Within PBEsol, the (001) surface of orthorhombic Pt2Mo in Immm, No. 71 (t_film = 4.1 Å) is found to have a near-Fermi-level density of states (DOS, window half-width ≈ 0.2 eV) of 1.958 states/eV per atom.

A Ba-for-La substitution in monoclinic LaSbP2 in Cm, No. 8 (1 out of 9) was studied in PBEsol, where its substitution energy equals 1.78 eV.

Within r²SCAN, tetragonal Pd4Sr2GeAs3 in P-4m2, No. 115 is found to have a near-Fermi-level density of states (DOS, window half-width ≈ 0.4 eV) of 0.492 states/eV per atom.

Within HSE06+D3(BJ), monoclinic GaS in C2/m, No. 12 is found to have a computed VBM–CBM gap of 2.75 eV. In the lab, GaS (β) shows a band gap of 2.5 eV (indirect).

triclinic Mo3MgS4 in P-1, No. 2 was studied in PBEsol, where its computed largest E_g near the Fermi energy equals 0.979 eV and its computed energy of the lowest unoccupied state relative to the highest occupied state equals 0.979 eV.

Ti substituting for Pt in Pt2B in P63/mmc (1 in 16) was studied in AM05 (remark: doubtful: it includes the strain energy of another functional's geometry), where its substitution energy equals -1.10 eV.

The neutral Y self-interstitial in orthorhombic AlZnY2 in Amm2, No. 38 (periodic cell with 24 atoms) was studied in r2SCAN+D3(BJ), where its near-Fermi-level density of states (DOS, window half-width ≈ 0.4 eV) equals 0.788 states/eV per atom.

tetragonal TiSnO3 was studied in LDA, where its volume per atom equals 12.4 Å³ per atom.

A neutral vacancy on the S sublattice (site 5 of 5) in triclinic Sn3TiS5Se3 in P1, No. 1 (periodic cell with 24 atoms) was studied in r2SCAN+D3(BJ), where its mean radial displacement of the defect's first coordination shell (positive outward) equals 0.101 angstrom and its max. displacement of host atoms equals 0.267 angstrom.

Within r²SCAN, a Fe-for-Cu substitution (site 2 of 3) in monoclinic Cu9Ca2Sr in C2/m, No. 12 (1 out of 27) is found to have a near-Fermi-level density of states (DOS, window half-width ≈ 0.4 eV) of 0.443 states/eV per atom, a spin polarization ratio near the Fermi energy of -6.89 %, a total magnetic moment per cell of 2.8 Bohr magnetons and a largest atomic spin magnetic moment of 3.010 Bohr magnetons.

Within r²SCAN, the (0001) surface of rhombohedral Co3Ti in R-3m, No. 166 (t_film = 12.3 Å) (remark: doubtful) is found to have a mean nearest-neighbour distance of 2.469 angstrom, a slab thickness between the outermost nuclei of 10.60 angstrom and a closest atom–atom distance of 2.415 angstrom.

Within optB88-vdW, a W-for-Ti substitution (site 3 of 3) in monoclinic PtTi3Si4 in Pm, No. 6 (1 out of 12) is found to have a near-Fermi-level density of states (DOS, window half-width ≈ 0.4 eV) of 0.599 states/eV per atom.

Within r2SCAN+rVV10, an As-for-Al substitution (next to 3 C) in rhombohedral Al6C3N2 in R-3m, No. 166 (1 out of 18) is found to have a substitution energy of 3.89 eV.

The (11-20) surface of rhombohedral Ga2Ru3V3 in R3m, No. 160 (t_film = 8.4 Å) was studied in HSE06, where its computed VBM–CBM gap equals 0.00 eV.

Within MS-B86bl, an ultrathin sheet of Ni3IrSe8 is found to have a near-Fermi-level density of states (DOS, window half-width ≈ 0.4 eV) of 0.450 states/eV per atom.

rhombohedral AuLaS2 in R-3m, No. 166 was studied in HSE06, where its computed smallest valence-to-conduction band gap at the same k-point equals 3.618 eV.

Within r2SCAN+rVV10, tetragonal Cr3B2 in P4/mbm, No. 127 is found to have a near-Fermi-level density of states (DOS, window half-width ≈ 0.4 eV) of 0.738 states/eV per atom.

Within r²SCAN, cubic VK2Br6 in Fm-3m, No. 225 is found to have a spin polarization ratio near the Fermi energy of 94.21 % and a largest atomic spin magnetic moment of 1.204 Bohr magnetons.

Within r²SCAN, trigonal Ta2Hf2CN3 in P-3m1, No. 164 is found to have a ΔH_f of -1.40 eV atom⁻¹.

Within PET-OMat-S (machine-learned potential), a S-for-Te substitution in tetragonal BiIn4Te2 in I41/amd, No. 141 (1 out of 8) is found to have a substitution energy of -0.10 eV.

Within r²SCAN, the neutral Pd self-interstitial in tetragonal Pd2LuSi2 in I4/mmm, No. 139 (25-atom host supercell, chemical potentials taken from the elemental phases) is found to have a formation energy of 1.39 eV.

A neutral Co-on-Mn antisite in a sheet of Mn2CoO6 (27-atom cell) was studied in r²SCAN (remark: not the ground state), where its EA equals 7.66 eV.

Within r²SCAN, the (100) surface of tetragonal MgLiFrTe2 in I-4m2, No. 119 (t_film = 11.5 Å) is found to have a surface energy σ of 0.44 J m-2.

Within PBEsol, the (100) surface of tetragonal NaRbS in P4/nmm, No. 129 (t_film = 11.6 Å) is found to have a surface energy σ of 0.39 J m-2.

The (010) surface of orthorhombic KCsC2 in Pnma, No. 62 (t_film = 11.7 Å) was studied in optB86b-vdW, where its EA equals 1.46 eV.

Within r2SCAN+SOC, the (110) surface of BaMgH4 in Cmcm (7.9 Å film) is found to have a surface energy σ of 0.59 J m-2.

Within r2SCAN+D3(BJ)-ATM, a neutral Ir-on-Si antisite in TiIrSi in Pnma (24-atom cell, from the pure elements) is found to have a formation energy of 2.33 eV.

Within r2SCAN+SOC, hexagonal IrV2C in P63/mmc, No. 194 is found to have a near-Fermi-level density of states (DOS, window half-width ≈ 0.2 eV) of 0.578 states/eV per atom.

Within PBEsol, Ba6Al3InO12 in Amm2 (remark: doubtful: the cell and its end members may not have kept one structure) is found to have an E_mix (ref. Ba3In2O6 and Ba3Al2O6, both I4/mmm) of 3.884 meV per atom.

triclinic GaYI2Cl2 in P-1, No. 2 was studied in BEEF-vdW, where its ΔH_f equals -1.61 eV atom⁻¹.

Within PET-OMAD-S (machine-learned potential), monoclinic WLaN2 in C2/m, No. 12 is found to have a bulk modulus B of 146 GPa.

A Sb-for-Se substitution in tetragonal SnCd2Se4 in I-42m, No. 121 (1 out of 20) was studied in HSEsol, where its computed largest E_g near the Fermi energy equals 1.035 eV, its computed energy of the lowest unoccupied state relative to the highest occupied state equals 1.035 eV, its total magnetic moment per cell equals 1 Bohr magnetons and its largest atomic spin magnetic moment equals 0.372 Bohr magnetons.